When a loss peak (mostly the O-H stretch of weakly hydrogen-bonded OH bonded to Si; the higher in wavenumber of 2 such) in the infrared difference spectrum (after less before, reacting groups only, field normal to the surface, 20 cm-1 line width) of the step O-H* + O-HfBr3* → (O)2HfBr2* + HBr (earlier: HfBr4 binds at O-H and loses Br as HBr) on amorphous SiO<sub>2</sub> with a surface OH density of 4.1 nm⁻² (1.5 nm² cell) is calculated with r2SCAN+rVV10 (remark: not checked against measurements; one small patch, and a learned potential made the glass; the product may have lower forms), the IR intensity loss per cell (equivalent single line of the same peak height) is 110 km/mol.
When a loss peak (mostly the antisymmetric deformation of CH3 bonded to N) in the infrared difference spectrum (after less before, reacting groups only, field normal to the surface, 20 cm-1 line width) of the step NMe2* → NMe* + CH3* (earlier: NMe2 is adsorbed alone) on bare Mo(110) surface (1.1 nm² cell) is calculated with r2SCAN+rVV10 (remark: not checked against measurements; the product may have lower forms), the IR intensity loss per cell (equivalent single line of the same peak height) is 8.6 km/mol.
We ran r2SCAN+rVV10 on a loss peak (mostly the O-H stretch of OH bonded to Ga) in the infrared difference spectrum (after less before, reacting groups only, field normal to the surface, 20 cm-1 line width) of the step O-H* + WF6 → O-WF5* + HF on amorphous InGaZnO4 with 6.9 OH per nm² (1.2 nm² cell) (remark: not checked against measurements; one small patch, and a learned potential made the glass; the product may have lower forms) and found that its IR intensity loss per cell (equivalent single line of the same peak height) is 7.9 km/mol.
We ran r2SCAN+rVV10 on a loss peak (mostly the antisymmetric N-H stretch of NH2 bonded to Si) in the infrared difference spectrum (after less before, reacting groups only, field normal to the surface, 20 cm-1 line width) of the step N-H* + HfCl4 → N-HfCl3* + HCl on NH<sub>2</sub>/NH-terminated amorphous Si<sub>3</sub>N<sub>4</sub> (4.3 NH<sub>2</sub>/nm², 4.3 NH/nm²) (1.2 nm² cell) (remark: not checked against measurements; one small patch, and a learned potential made the glass; the product may have lower forms) and found that its IR intensity loss per cell (equivalent single line of the same peak height) is 2.6 km/mol.
When a loss peak (mostly the O-H stretch of OH bonded to Hf and two Zr) in the infrared difference spectrum (after less before, reacting groups only, field normal to the surface, 20 cm-1 line width) of the step O-HfCl3* + H2O → O-HfCl2(OH)* + HCl (earlier: HfCl4 binds at O-H and loses Cl as HCl) on hydroxylated m-ZrO<sub>2</sub>(-111) with 4.5 bridging OH/nm² (1.3 nm² cell) is calculated with r2SCAN+rVV10 (remark: not checked against measurements; the product may have lower forms), the IR intensity loss per cell (equivalent single line of the same peak height) is 6.1 km/mol.
When a loss peak (mostly the C-H stretch of CH bonded to three C) in the infrared difference spectrum (after less before, reacting groups only, field normal to the surface, 20 cm-1 line width) of the step C-H* + Hf(NMe2)4 → C-Hf(NMe2)3* + HNMe2 on diamond C(111):H surface (one H per top-layer C) (0.9 nm² cell) is calculated with r2SCAN+rVV10 (remark: not checked against measurements; the product may have lower forms), the IR intensity loss per cell (equivalent single line of the same peak height) is 54 km/mol.